First-principles data

We ran r2SCAN+rVV10 with independent particles and HSE06's gap on ZrI2Cl (Pmmn, #59) (gap: HSE06, wavelength: 589, thickness: 500) and found that its ion-clamped dielectric constant within the independent-particle approximation (IPA) is 7.66.

When beta-CdC2O4 (gap: HSE06, wavelength: 589, thickness: 500) is calculated with r²SCAN, the calculated Kane energy at the minimum direct band gap is 0.12 eV.